DFT results

crystal & system & method & remark & (+1/0) charge transition level above the VBM of Si₀.₇₅Ge₀.₂₅ [eV] \\
\hline
interstitial H near the interface of SiO2 on relaxed Si0.75Ge0.25(001) & 5.8 Å into the amorphous SiO2 from interface 2, bonded to 1 O at charge +1, bonded to 1 Si at charge -1 & TASK & one site in one model; a metastable level in HSE06; its depth differs with its charge; the same calculation in HSE06 missed its lab check & 0.70 \\